Calculated properties

InGaZnO$_{4}$ in the amorphous state, O atom (bonded to 1 In, 1 Ga and 2 Zn; 3.28 Å from the defect) at an O vacancy (charge 0; the missing O was bonded to 1 In, 1 Ga and 1 Zn; nearest metals Ga at 1.8 Å, In at 2.1 Å, Zn at 2.4 Å, Ga at 2.8 Å and Ga at 3.2 Å); DFT (r2SCAN) (remark: not checked against measurements; a learned potential made the glass; it may ionize in a larger cell; with the core hole its sign may differ); initial-state oxygen 1s core-electron binding energy minus its mean value in the film without defects: 0.08 eV; initial-state O 1s core-level shift (CLS) from the same atom's binding energy in the pristine structure: 0.14 eV
a-InGaZnO (In:Ga:Zn = 3:1:2), O atom (bonded to 2 In and 2 Zn; 2.75 Å from the defect) at an O vacancy holding two H (charge +2; as one H on metal and a hydroxyl; the missing O was bonded to 4 In; nearest metals In at 2.0 Å, In at 2.2 Å, In at 2.3 Å, In at 2.5 Å and Ga at 3.5 Å); DFT (r2SCAN) (remark: not checked against measurements; a learned potential made the glass; includes a lasting rearrangement of the glass; without the cell's charged background, about 0.2 eV higher per unit of positive charge; with the core hole its sign may differ); initial-state oxygen 1s core-electron binding energy minus its mean value in the film without defects: 0.55 eV; initial-state O 1s core-level shift (CLS) from the same atom's binding energy in the pristine structure: 0.22 eV
a-InGaZnO (In:Ga:Zn = 2:2:1), O atom (bonded to 1 In and 2 Ga; to 1 In and 3 Ga without the defect; 2.80 Å from the defect) at interstitial H (charge +1; as a hydroxyl; nearest metals Ga at 2.4 Å, Zn at 2.5 Å, Ga at 2.5 Å, Ga at 2.8 Å and In at 2.9 Å); DFT (r2SCAN) (remark: not checked against measurements; a learned potential made the glass; includes a lasting rearrangement of the glass; without the cell's charged background, about 0.2 eV higher per unit of positive charge; with the core hole its sign may differ); initial-state oxygen 1s core-electron binding energy minus its mean value in the film without defects: -0.35 eV; initial-state O 1s core-level shift (CLS) from the same atom's binding energy in the pristine structure: -0.59 eV
a-InGaZnO (In:Ga:Zn = 1:2:1), O atom (bonded to 3 Ga; 3.39 Å from the defect) at interstitial H (charge +1; as a hydroxyl; nearest metals Zn at 2.4 Å, Zn at 2.5 Å, Zn at 2.7 Å, Ga at 3.1 Å and Ga at 3.1 Å); DFT (r2SCAN) (remark: not checked against measurements; a learned potential made the glass; without the cell's charged background, about 0.2 eV higher per unit of positive charge; with the core hole its sign may differ); initial-state oxygen 1s core-electron binding energy minus its mean value in the film without defects: 0.23 eV; initial-state O 1s core-level shift (CLS) from the same atom's binding energy in the pristine structure: 0.05 eV
a-InGaZnO (In:Ga:Zn = 1:1:2), O atom (neighbours Ga at 1.80 Å (which has 4 O), Zn at 1.87 Å (4 O), Zn at 1.96 Å (3 O); 2.47 Å from the defect) at an O vacancy holding one H (charge +1; as H on metal; the missing O was bonded to 1 In, 1 Ga and 2 Zn; nearest metals In at 2.0 Å, Zn at 2.3 Å, Zn at 2.4 Å, Ga at 2.7 Å and Zn at 3.5 Å); DFT (r2SCAN) (remark: not checked against measurements; a learned potential made the glass; includes a lasting rearrangement of the glass; without the cell's charged background, about 0.2 eV higher per unit of positive charge; with the core hole its sign may differ); initial-state oxygen 1s core-electron binding energy minus its mean value in the film without defects: 0.22 eV; initial-state O 1s core-level shift (CLS) from the same atom's binding energy in the pristine structure: -0.58 eV
Ga$_{2}$O$_{3}$ in the amorphous state, O atom (bonded to 3 Ga; 3.81 Å from the defect) at an O vacancy holding one H (charge -1; as H on metal; the missing O was bonded to 3 Ga; nearest metals Ga at 1.5 Å, Ga at 1.7 Å, Ga at 2.2 Å, Ga at 2.9 Å and Ga at 3.4 Å); DFT (r2SCAN) (remark: not checked against measurements; a learned potential made the glass; metals trap two of the electrons, and in HSE06 such forms are almost never as stable as charge +1; includes a lasting rearrangement of the glass; without the cell's charged background, about 0.2 eV higher per unit of positive charge; with the core hole its sign may differ); initial-state oxygen 1s core-electron binding energy minus its mean value in the film without defects: -0.04 eV; initial-state O 1s core-level shift (CLS) from the same atom's binding energy in the pristine structure: 0.02 eV
amorphous In-Ga-Zn oxide (In:Ga:Zn = 2:1:2), O atom (bonded to 2 In and 1 Zn; 2.40 Å from the defect) at an O vacancy (charge +2; the missing O was bonded to 2 In, 1 Ga and 1 Zn; nearest metals Zn at 1.9 Å, Ga at 2.0 Å, In at 2.4 Å, In at 2.6 Å and Ga at 3.3 Å); DFT (r2SCAN) (remark: not checked against measurements; a learned potential made the glass; without the cell's charged background, about 0.2 eV higher per unit of positive charge; with the core hole its sign may differ); initial-state oxygen 1s core-electron binding energy minus its mean value in the film without defects: -0.36 eV; initial-state O 1s core-level shift (CLS) from the same atom's binding energy in the pristine structure: 0.02 eV
a-InGaZnO (In:Ga:Zn = 1:3:2), O atom (neighbours Ga at 1.83 Å (which has 4 O), Ga at 1.84 Å (4 O)), sample 3, generated by quenching, no defect introduced; DFT (r2SCAN) (remark: not checked against measurements; a learned potential made the glass); initial-state oxygen 1s core-electron binding energy minus its mean value in the film without defects: -0.43 eV
a-InGaZnO (In:Ga:Zn = 1:1:4), O atom (bonded to 1 Ga and 2 Zn; 3.93 Å from the defect) at an O vacancy (charge 0; the missing O was bonded to 4 Zn; nearest metals Zn at 1.7 Å, Zn at 1.9 Å, Zn at 1.9 Å, Zn at 3.0 Å and In at 3.4 Å); DFT (r2SCAN) (remark: not checked against measurements; a learned potential made the glass; with the core hole its sign may differ); initial-state oxygen 1s core-electron binding energy minus its mean value in the film without defects: 0.07 eV; initial-state O 1s core-level shift (CLS) from the same atom's binding energy in the pristine structure: 0.10 eV
a-InZnO (In:Zn = 1:3), O atom (bonded to 2 In and 2 Zn; 2.45 Å from the defect) at an O vacancy holding one H (charge -1; as H on metal; the missing O was bonded to 1 In and 3 Zn; nearest metals In at 1.4 Å, Zn at 1.8 Å, Zn at 2.1 Å, Zn at 2.7 Å and Zn at 3.3 Å); DFT (r2SCAN) (remark: not checked against measurements; a learned potential made the glass; it may ionize in a larger cell; metals trap two of the electrons, and in HSE06 such forms are almost never as stable as charge +1; without the cell's charged background, about 0.2 eV higher per unit of positive charge; with the core hole its sign may differ); initial-state oxygen 1s core-electron binding energy minus its mean value in the film without defects: -0.03 eV; initial-state O 1s core-level shift (CLS) from the same atom's binding energy in the pristine structure: -0.40 eV
a-InGaO (In:Ga = 1:2), O atom (bonded to 2 In and 1 Ga; 3.27 Å from the defect) at an O vacancy (charge 0; the missing O was bonded to 1 In and 2 Ga; nearest metals Ga at 1.6 Å, Ga at 1.8 Å, In at 2.2 Å, Ga at 3.2 Å and Ga at 3.5 Å); DFT (r2SCAN) (remark: not checked against measurements; a learned potential made the glass; with the core hole its sign may differ); initial-state oxygen 1s core-electron binding energy minus its mean value in the film without defects: 0.19 eV; initial-state O 1s core-level shift (CLS) from the same atom's binding energy in the pristine structure: 0.06 eV
a-InZnO (In:Zn = 1:2), O atom (bonded to 1 In and 3 Zn; 3.42 Å from the defect) at an O vacancy holding two H (charge 0; as two H on metals; the missing O was bonded to 4 In; nearest metals In at 2.3 Å, In at 2.6 Å, In at 2.6 Å, In at 2.8 Å and Zn at 3.0 Å); DFT (r2SCAN) (remark: not checked against measurements; a learned potential made the glass; with the core hole its sign may differ); initial-state oxygen 1s core-electron binding energy minus its mean value in the film without defects: -0.08 eV; initial-state O 1s core-level shift (CLS) from the same atom's binding energy in the pristine structure: -0.01 eV
a-InGaO (In:Ga = 3:1), O atom (bonded to 4 In; 3.49 Å from the defect) at interstitial H (charge +1; as a hydroxyl; nearest metals In at 2.7 Å, In at 2.8 Å, In at 2.8 Å, Ga at 3.0 Å and In at 3.2 Å); DFT (r2SCAN) (remark: not checked against measurements; a learned potential made the glass; includes a lasting rearrangement of the glass; without the cell's charged background, about 0.2 eV higher per unit of positive charge; with the core hole its sign may differ); initial-state oxygen 1s core-electron binding energy minus its mean value in the film without defects: 0.22 eV; initial-state O 1s core-level shift (CLS) from the same atom's binding energy in the pristine structure: 0.12 eV
a-InGaZnO (In:Ga:Zn = 3:1:1), O atom (bonded to 2 In and 1 Ga; 3.77 Å from the defect) at an O vacancy (charge 0; the missing O was bonded to 3 In; nearest metals In at 1.9 Å, In at 1.9 Å, In at 2.0 Å, Ga at 3.5 Å and In at 3.8 Å); DFT (r2SCAN) (remark: not checked against measurements; a learned potential made the glass; with the core hole its sign may differ); initial-state oxygen 1s core-electron binding energy minus its mean value in the film without defects: 0.20 eV; initial-state O 1s core-level shift (CLS) from the same atom's binding energy in the pristine structure: -0.03 eV
a-InGaZnO (In:Ga:Zn = 5:1:3), O atom (bonded to 1 In and 2 Ga; 2.80 Å from the defect) at interstitial H (charge -1; as a hydroxyl; nearest metals Ga at 2.4 Å, Ga at 2.6 Å, Zn at 2.6 Å, In at 2.7 Å and In at 2.8 Å); DFT (r2SCAN) (remark: not checked against measurements; a learned potential made the glass; it may ionize in a larger cell; metals trap two of the electrons, and in HSE06 such forms are almost never as stable as charge +1; includes a lasting rearrangement of the glass; without the cell's charged background, about 0.2 eV higher per unit of positive charge; with the core hole its sign may differ); initial-state oxygen 1s core-electron binding energy minus its mean value in the film without defects: 0.07 eV; initial-state O 1s core-level shift (CLS) from the same atom's binding energy in the pristine structure: 0.03 eV
a-InZnO (In:Zn = 1:5), O atom (neighbours Zn at 1.92 Å (which has 4 O), Zn at 1.98 Å (4 O), Zn at 2.01 Å (4 O), In at 2.25 Å (5 O)), sample 1, generated by quenching, no defect introduced; DFT (r2SCAN) (remark: not checked against measurements; a learned potential made the glass); initial-state oxygen 1s core-electron binding energy minus its mean value in the film without defects: 0.06 eV
amorphous In-Ga oxide (In:Ga = 1:1), O atom (neighbours Ga at 1.89 Å (which has 4 O), In at 2.08 Å (4 O), In at 2.18 Å (5 O); 2.12 Å from the defect) at an O vacancy (charge +2; the missing O was bonded to 2 In and 1 Ga; nearest metals In at 2.2 Å, In at 2.4 Å, Ga at 2.8 Å, Ga at 3.1 Å and Ga at 3.4 Å); DFT (r2SCAN) (remark: not checked against measurements; a learned potential made the glass; includes a lasting rearrangement of the glass; without the cell's charged background, about 0.2 eV higher per unit of positive charge; with the core hole its sign may differ); initial-state oxygen 1s core-electron binding energy minus its mean value in the film without defects: 0.61 eV; initial-state O 1s core-level shift (CLS) from the same atom's binding energy in the pristine structure: 0.78 eV
a-InGaZnO (In:Ga:Zn = 5:1:6), O atom (bonded to 1 In and 3 Zn; 3.99 Å from the defect) at interstitial H (charge -1; as a hydroxyl; nearest metals Zn at 2.5 Å, In at 2.6 Å, In at 2.6 Å, Ga at 2.7 Å and Zn at 2.9 Å); DFT (r2SCAN) (remark: not checked against measurements; a learned potential made the glass; it may ionize in a larger cell; metals trap two of the electrons, and in HSE06 such forms are almost never as stable as charge +1; without the cell's charged background, about 0.2 eV higher per unit of positive charge; with the core hole its sign may differ); initial-state oxygen 1s core-electron binding energy minus its mean value in the film without defects: -0.12 eV; initial-state O 1s core-level shift (CLS) from the same atom's binding energy in the pristine structure: 0.11 eV
amorphous In-Ga-Zn oxide (In:Ga:Zn = 2:1:1), O atom (bonded to 2 In and 1 Ga; to 2 In and 2 Ga without the defect; 3.34 Å from the defect) at an O vacancy holding two H (charge +2; as one H on metal and a hydroxyl; the missing O was bonded to 1 In, 1 Ga and 1 Zn; nearest metals Ga at 1.8 Å, Zn at 2.1 Å, In at 2.1 Å, Ga at 3.0 Å and Zn at 3.6 Å); DFT (r2SCAN) (remark: not checked against measurements; a learned potential made the glass; includes a lasting rearrangement of the glass; without the cell's charged background, about 0.2 eV higher per unit of positive charge; with the core hole its sign may differ); initial-state oxygen 1s core-electron binding energy minus its mean value in the film without defects: 0.09 eV; initial-state O 1s core-level shift (CLS) from the same atom's binding energy in the pristine structure: 0.20 eV
amorphous In-Zn oxide (In:Zn = 2:1), O atom (bonded to 1 In and 3 Zn; 3.87 Å from the defect) at interstitial H (charge -1; as a hydroxyl; nearest metals Zn at 2.5 Å, Zn at 2.6 Å, In at 2.6 Å, In at 2.6 Å and In at 2.8 Å); DFT (r2SCAN) (remark: not checked against measurements; a learned potential made the glass; it may ionize in a larger cell; metals trap two of the electrons, and in HSE06 such forms are almost never as stable as charge +1; includes a lasting rearrangement of the glass; without the cell's charged background, about 0.2 eV higher per unit of positive charge; with the core hole its sign may differ); initial-state oxygen 1s core-electron binding energy minus its mean value in the film without defects: -0.09 eV; initial-state O 1s core-level shift (CLS) from the same atom's binding energy in the pristine structure: -0.09 eV